* Li$_{3}$Be$_{2}$GeSi (space group R3m): DFT-r2SCAN mean atomic volume 13.6 A^3/atom
* AuZn$_{2}$ intermetallic (space group Cmcm): DFT-r2SCAN mean atomic volume 15.1 A^3/atom